| Crystal | Case | Method | Remark | Reaction energy of the ligand's uptake [eV] |
|---|---|---|---|---|
| fluorinated m-HfO$_{2}$(-111), F areal density 18.3 × 10¹⁴ cm⁻² | reaction Hf(acac)2* + F* + Sn(acac)2(g) → Hf(acac)3* + SnF(acac)(g) at a top Hf atom (originally bonded to 6 F; already out on the surface, 6.3 Å from its lattice site), for a reconstructed variant of the surface, lateral cell area 1.31 nm² | rev-vdW-DF2//r2SCAN+rVV10 | not checked against measurements; crowded by its periodic images; the surface has many rebuilt forms, and lower ones may exist; the surface is metastable, as it has a lower form | -0.24 |